Calculated properties

Task: estimate the r2SCAN+rVV10 result for a-Si21C52N27 (at.%, 3.079 g/cm3) (remark: a learned potential made the glass).
Answer: Young's modulus (Y) 345 GPa, average coordination number Z 3.43, mean bond length ⟨d⟩ 1.618 Å, formation energy per atom -0.0528 eV per atom and pressure P 11 GPa

Task: estimate the DFT (r2SCAN) result for a-Ge21As13Te45Se21 (remark: a learned potential made the glass).
Answer: low-frequency dielectric constant 19.6

Q: What does r2SCAN with HSE06's shift give for amorphous Zr oxide (remark: a learned potential made the glass)?
A: The calculated E_Tauc is 5.07 eV and the refractive index at a wavelength of 633 nm is 2.220.

Task: estimate the r2SCAN with HSE06's shift result for a-(SnO2)0.455(ZnO)0.347(Al2O3)0.15(Ga2O3)0.048 (remark: a learned potential made the glass).
Answer: calculated E_Tauc 2.73 eV and refractive index at a wavelength of 633 nm 1.948